First-principles data

Crystal; Method; Remark; Ga z-coordinate relative to the top atoms of the clean slab (positive towards vacuum) [angstrom]; Displacement Δr of Ga from its nominal lattice site [angstrom]; Shortest Ga–Ti distance [angstrom]; net Bader charge of Ga [e]; Greatest distance moved by a host atom [angstrom]
one Ga atom filling a monovacancy 4.5 Å beneath the Ti(0001) surface; rev-vdW-DF2; magnetic, but relaxed without spin; -4.50; 0.02; 2.80; -1.43; 0.19